DFT results

Compound, Space group, Method, Remark, Calculated VBM–CBM gap [eV]
monoclinic ErSmTl2S4, "P2/m, No. 10", HSE06 hybrid DFT, 4f levels left out, 1.99